Within HSE, RaNiO$_3$ (P6$_3$/mmc, No. 194) (temperature: 300) is found to have a lattice thermal conductivity along c at 300 K by the Boltzmann equation in HSE06 of 58.85 W/(m K).